First-principles data

1. W-Al compound W$_3$Al$_2$ [P4/mbm, No. 127], same cell size and shape as Ta$_3$Al$_2$: r2SCAN+rVV10 electronic DOS in a window of about ±0.2 eV centered on the Fermi energy 0.699 states/eV per atom
2. rubidium aluminum fluoride (Rb$_2$AlF$_6$) [P$\bar{3}$m1, No. 164], same cell size and shape as K$_2$AlF$_6$: WC electronic DOS in a window of about ±0.2 eV centered on the Fermi energy 1.561 states/eV per atom
3. ZrSi2 [Cmcm]: r²SCAN electronic DOS in a window of about ±0.2 eV centered on the Fermi energy 0.234 states/eV per atom
4. Nb3Sc2Zn [P4/mmm]: LDA (VWN) electronic DOS in a window of about ±0.2 eV centered on the Fermi energy 1.118 states/eV per atom
5. CaMgAgAuCd [C222$_1$, No. 20], same cell size and shape as CaMgAgAuZn: PBEsol electronic DOS in a window of about ±0.2 eV centered on the Fermi energy 0.485 states/eV per atom
6. Ti-Nb-Ga compound TiNb$_6$Ga [Amm2, No. 38]: r²SCAN electronic DOS in a window of about ±0.2 eV centered on the Fermi energy 1.067 states/eV per atom
7. Zr-Nb-Ir compound Zr$_3$Nb$_3$Ir$_2$ [Pmm2, No. 25], same cell size and shape as Ti$_3$Nb$_3$Ir$_2$: OFR2 electronic DOS in a window of about ±0.2 eV centered on the Fermi energy 0.742 states/eV per atom
8. GaAl$_4$N$_2$As$_3$ [R3m, No. 160], -0.75% (0001) biaxial strain: PBEsol electronic DOS in a window of about ±0.2 eV centered on the Fermi energy 0.088 states/eV per atom, strain energy 1.117 meV per atom, direction-averaged in-plane stress σ$_{ip}$ (positive for tension) -1.312 GPa
9. manganese vanadium phosphide (MnV$_3$P$_2$) [I4mm, No. 107]: r2SCAN+SOC electronic DOS in a window of about ±0.2 eV centered on the Fermi energy 0.653 states/eV per atom, maximum spin magnetic moment on a single atom 3.408 μ_B, max. abs. orbital moment on a single atom 0.011 μ_B
10. lanthanum yttrium platinum oxide (La$_2$Y$_2$Pt$_2$O) [I4/mmm, No. 139]: r²SCAN (remark: doubtful: the average over energy may be far from the value at the Fermi level itself, and can even change the other way) electronic DOS in a window of about ±0.2 eV centered on the Fermi energy 0.676 states/eV per atom
11. CuSbSn [P4/nmm, No. 129]: HSE06 (remark: doubtful) electronic DOS in a window of about ±0.2 eV centered on the Fermi energy 0.216 states/eV per atom
12. Ti-Mn-Fe compound Ti$_3$MnFe$_2$ [P4/mmm, No. 123], at 2 gigapascals: WC electronic DOS in a window of about ±0.2 eV centered on the Fermi energy 0.565 states/eV per atom, near-E$_F$ spin polarization -38.04 %, maximum spin magnetic moment on a single atom 0.584 μ_B